Simulation summary

r2SCAN meta-GGA predicts that germanium on the gallium site (next to 3 As and 1 P) in Ga8PAs7 in #121 (substituted fraction x = 1/16) has an a of 5.671 Å, a unit cell dimension c of 22.54 Å, a mean distance between the dopant and its 4 nearest neighbours of 2.487 Å and a relative change in volume per atom of 1.047 %.
DFT (PBEsol) gives tin on the aluminum site in Mo-Pd-Al compound MoPd6Al in #123 (substituted fraction x = 1/4) an a of 3.869 Å, a unit cell dimension c of 7.808 Å, a mean distance between the dopant and its 12 nearest neighbours of 2.797 Å and a relative change in volume per atom of 1.291 %.
HSE06 hybrid DFT gives a (100)-oriented surface of SrRuRhP2 (strontium ruthenium rhodium phosphide) in #119 (3.9-Å-thick slab) (remark: doubtful: it includes the strain energy of another functional's geometry) a surface energy of 1.40 J/m^2.
MACE-MPA-0 (machine-learned potential) gives lithium on the palladium site (site 2 of 3) in Y-Pd-Cu-Ga compound Y2Pd4CuGa3 in #21 (substituted fraction x = 1/12) a substitution energy E_sub of 0.86 eV.
r2SCAN meta-GGA predicts that a (001)-oriented surface of W3Mo2Ge2Si8 in #12 (11.4-Å-thick slab) has a surface energy of 2.33 J/m^2.
DFT (PBEsol) predicts that a (11-20)-oriented surface of KGdS2 (potassium gadolinium sulfide) in #166 (4.0-Å-thick slab) has an ionization energy of 5.06 eV.
DFT (PBEsol) predicts that Ga4Al3InAs4Sb4 in Cm has a ΔH_mix relative to GaAlAsSb (P2/m) and GaInAsSb (P2/m) of 0.410 meV per atom.
rMS-RPBEl gives Ta2W3MoN6 (tantalum tungsten molybdenum nitride) in #156 a N(E) within ~0.4 eV of EF of 0.611 states/eV per atom.
rev-vdW-DF2 predicts that a (10-10)-oriented surface of CoPdSb2 (cobalt palladium antimonide) in #164 (17.1-Å-thick slab) (remark: doubtful: it includes the strain energy of another functional's geometry) has a surface energy of 1.07 J/m^2.
HSE06 hybrid DFT gives chlorine on the bromine site (next to 6 K) in CsK2Br3 (cesium potassium bromide) in #164 (substituted fraction x = 1/12) a calculated largest energy gap near the Fermi level of 5.427 eV and a calculated E_gap (HOMO-LUMO) of 5.427 eV.
DFT-LDA gives a (010)-oriented surface of Mg2CdTe3 (magnesium cadmium telluride) in #9 (13.7-Å-thick slab) an E_vac − E_CBM of 3.97 eV.
PET-OMat-S (machine-learned potential) predicts that lanthanum on the plutonium site in PuRu2Si2 (plutonium ruthenium silicide) in #139 (substituted fraction x = 1/5) has a substitution energy E_sub of -0.37 eV.